According to r2SCAN+rVV10 with HSE06 band edges, K$_2$O (111) contacted by δ-NbN (100) (remark: this method failed a lab check: a barrier's change between two metals on one substrate) has an electron barrier height of 2.46 eV and a hole barrier height of 0.76 eV.
At the r2SCAN with HSE06 band edges level, a Dy contact to CdS (10$\bar{1}$0) (remark: this method failed a lab check: a barrier's change between two contacts on one III–V crystal; this method failed a lab check: a barrier's change between two nitrides or other such compounds on Si or Ge; 4f levels left out) shows an electron barrier height of 0.16 eV and a hole barrier height of 2.01 eV.
At the r2SCAN with hybrid band edges level, 4H-SiC with an a-Sc$_{0.5}$Si$_{0.5}$O$_{1.07}$N$_{0.46}$ overlayer (remark: a learned potential made the glass; this method failed a lab check: barrier for electrons) shows a conduction band offset (CBO, barrier for electrons) of 1.366 eV.
According to r2SCAN+rVV10 with HSE06 band edges, I4/mmm NbPd3(112) on Pnma GdAlO3(001) (remark: this method failed a lab check: a barrier's change between two metals on one substrate; 4f levels left out) has an electron barrier height of 2.81 eV and a hole barrier height of 4.03 eV.
According to r2SCAN with HSE06 band edges, a La$_2$Ni$_3$ contact to GaAs (100) (remark: this method failed its lab check) has an electron barrier height of 0.31 eV and a hole barrier height of 0.91 eV.
At the r2SCAN+rVV10 with HSE06 band edges level, Pd(001) on BeAl2O4(100) (olivine structure) shows an electron barrier height of 5.70 eV.
At the r2SCAN+rVV10 with HSE06 band edges level, a Pb (001)/Al$_2$O$_3$ (01$\bar{1}$2) (corundum structure) stack shows an electron barrier height of 3.99 eV.
At the r2SCAN with hybrid band edges level, amorphous Si0.9Be0.1O1.9 on Si (remark: a learned potential made the glass; this method failed its lab check) shows a conduction band offset (CBO, barrier for electrons) of 3.124 eV and a valence band offset (VBO, barrier for holes) of 5.275 eV.
According to r2SCAN+rVV10 with HSE06 band edges, La$_2$Zr$_2$O$_7$ (110) contacted by Au (111) (remark: this method failed a lab check: a barrier's change between two metals on one substrate) has an electron barrier height of 2.73 eV and a hole barrier height of 2.81 eV.
According to r2SCAN with HSE06 band edges, a Pd$_2$Si contact to Ge (111) has an electron barrier height of 0.67 eV and a hole barrier height of -0.01 eV.
At the r2SCAN+rVV10 with HSE06 band edges level, a RuAl (110)/BeO (11$\bar{2}$0) (wurtzite structure) stack shows an electron barrier height of 5.07 eV.
According to r2SCAN with HSE06 band edges, WC on β-Ga2O3(001) (remark: this method failed its lab check) has an electron barrier height of 0.67 eV and a hole barrier height of 3.52 eV.
According to r2SCAN with hybrid band edges, amorphous Hf0.8Nb0.2O2.1 on GaN (remark: a learned potential made the glass; this method failed a lab check: barrier for electrons) has a conduction band offset (CBO, barrier for electrons) of 1.456 eV.
At the r2SCAN with HSE06 band edges level, a ScGe contact to ZnO (0001) (remark: this method failed its lab check) shows an electron barrier height of -0.27 eV and a hole barrier height of 2.77 eV.
According to r2SCAN with HSE06 band edges, an YB$_2$ contact to InAlAs$_2$ (110) (remark: this method failed its lab check) has an electron barrier height of 0.39 eV and a hole barrier height of 0.97 eV.
At the r2SCAN+rVV10 with HSE06 band edges level, In(101) on C(001) (diamond structure) shows an electron barrier height of 4.36 eV.
According to r2SCAN+rVV10 with HSE06 band edges, CaZn$_2$P$_2$ (10$\bar{1}$1) contacted by InTe (111) (remark: this method failed a lab check: a barrier's change between two metals on one substrate) has an electron barrier height of 1.32 eV and a hole barrier height of 0.18 eV.
At the r2SCAN with HSE06 band edges level, a CoSi$_2$ contact to Si (110), with Sb segregated at the interface (remark: this method failed its lab check) shows an electron barrier height of 0.32 eV and a hole barrier height of 0.79 eV.
At the r2SCAN+rVV10 with HSE06 band edges level, Ag$_2$SeO$_4$ (001) contacted by NiSb (0001) (remark: this method failed a lab check: a barrier's change between two metals on one substrate) shows an electron barrier height of 0.83 eV and a hole barrier height of 1.21 eV.
According to r2SCAN+rVV10 with HSE06 band edges, P-6m2 WN(0001) on Fdd2 Ag2O3(010) (remark: this method failed a lab check: a barrier's change between two metals on one substrate) has an electron barrier height of 0.37 eV and a hole barrier height of 1.33 eV.
At the r2SCAN with HSE06 band edges level, TaSi2 on c-BN(001) (remark: this method failed its lab check) shows an electron barrier height of 2.67 eV and a hole barrier height of 3.12 eV.
According to r2SCAN+rVV10 with HSE06 band edges, Ga$_2$Te$_5$ (121) contacted by Cr$_2$AlC (0001) (remark: this method failed a lab check: a barrier's change between two metals on one substrate) has an electron barrier height of 0.75 eV and a hole barrier height of 0.75 eV.
At the r2SCAN with HSE06 band edges level, a LaRu$_2$ contact to GaN (10$\bar{1}$0) (remark: this method failed its lab check) shows an electron barrier height of 1.35 eV and a hole barrier height of 1.80 eV.
At the r2SCAN+rVV10 with HSE06 band edges level, 1L GaTe/Cu$_3$Au (111) (remark: this method failed a lab check: a barrier's change between two contacts, against spectra) shows an electron barrier height of 0.57 eV and a hole barrier height of 1.553 eV.